First-principles data

amorphous Al2O3 with 7.2 OH per nm², carrying the product of O-H* + Ru(EtCp)2 → O-Ru(EtCp)* + EtCpH, reaction Ru(EtCp)* + H2 → RuH(EtCp)* + H* (with that H on an atom that held the fragment), 1.11 nm² cell, gas at 10 Pa by transition-state theory on HSE06-D3(BJ)//r2SCAN+rVV10 (remark: not checked against measurements; one patch of a glass that a learned potential made; the adsorbed molecule has a nearly broken bond; the product can fall back, so it assumes a further step that takes 1 s; the slab has a lower form) => log10 of the net rate per site in s⁻¹, ignoring competing reactions (150 °C) -12.5, log10 of the net rate per site in s⁻¹, ignoring competing reactions (250 °C) -12.1, log10 of the net rate per site in s⁻¹, ignoring competing reactions (350 °C) -11.9, log10 of the net rate per site in s⁻¹, ignoring competing reactions (450 °C) -11.7
amorphous InGaZnO₄, Zn atom (bonded to 4 O; 3.24 Å from the defect) at an O vacancy holding one H (charge -1; as H on metal; the missing O was bonded to 2 Ga and 1 Zn; nearest metals Ga at 1.6 Å, Zn at 1.6 Å, Ga at 1.9 Å, Zn at 3.6 Å and Ga at 3.8 Å) by LAK on r2SCAN geometries (remark: such values missed their lab check; a learned potential made the glass; metals trap two of the electrons, and in HSE06 such forms are almost never as stable as charge +1; includes a lasting rearrangement of the glass) => quadrupole coupling C_Q of ⁶⁷Zn 30.8 MHz
breakup of the free diatomic anion RuBr⁻ into Ru⁻ and a neutral bromine atom by ωB97M-V//ωB97X-D3(BJ) (remark: not checked against measurements; includes a large, rough spin-orbit shift; an atom's spin-orbit lowering may be too small) => dissociation energy at 0 K 3.72 eV
amorphous Ga₂O₃, Ga atom (bonded to 5 O; to 4 O without the defect; 3.95 Å from the defect) at an O vacancy (charge 0; the missing O was bonded to 3 Ga; nearest metals Ga at 1.5 Å, Ga at 1.7 Å, Ga at 2.2 Å, Ga at 3.3 Å and Ga at 3.5 Å) by r2SCAN (remark: such values missed their lab check; a learned potential made the glass) => quadrupole coupling C_Q of ⁷¹Ga 10.8 MHz, field-gradient asymmetry η 0.19
amorphous HfO2 with 6.7 OH per nm², reaction [C6H5S]* + HfCl4 → Cl* + [C6H5S]HfCl3 at a full inhibitor layer of benzenethiol (bound by PhSH + OH* → C6H5S* + H2O; 4.2 per nm²), 1.19 nm² cell, gas at 10 Pa by transition-state theory on HSE06-D3(BJ)//r2SCAN+rVV10 (remark: not checked against measurements; in the adsorbed product the ligand only bridges to the surface; one patch of a glass that a learned potential made; other bonds change too; with estimated vibrations) => log10 of the reverse rate constant in s⁻¹ (250 °C) 6.1, Arrhenius activation energy of desorption of the gaseous product (250 °C) 1.01 eV, log10 of the rate constant of desorption of the gaseous product in s⁻¹ (250 °C) 9.9
amorphous SiO2 with 4.1 OH per nm², reaction O-H* + MoOF4 → O-MoOF3* + HF, 1.45 nm² cell by r2SCAN+rVV10 (remark: one patch of a glass that a learned potential made; the slab has a lower form) => Bader charge of the reacting Mo atom at the transition state 3.04 e, Bader charge of the reacting F atom at the transition state -0.73 e
bare, unpassivated (-111) surface of the monoclinic polymorph of ZrO₂, C atom (in C3H10NSi; bonded to 3 H and Si; one of 3 alike) of reacted SiMe3(NHSiMe3) (split into C3H9Si (on O) and C3H10NSi (on Zr)), surface concentration Γ = 0.75 nm⁻² by r2SCAN+rVV10 (remark: other products may be lower) => bond length C-H 1.09 Å, bond length C-Si 1.87 Å, height above the adsorbate-free surface's top heavy atom 3.6 Å
the reaction Ti(CH3)2Cl2* → Ti(CH3)Cl2* + CH3* on Al-terminated Al3Ti(110) by harmonic transition-state theory on optB88-vdW//rev-vdW-DF2 (remark: the same calculation in rev-vdW-DF2 missed its lab check on barriers; the saddle has no imaginary mode on a rigid slab) => log10 of the forward rate constant in s⁻¹ (200 °C) 8.0, log10 of the forward rate constant in s⁻¹ (300 °C) 9.1, log10 of the forward rate constant in s⁻¹ (400 °C) 9.8, log10 of the backward rate constant in s⁻¹ (300 °C, per site at unit coverages) 9.8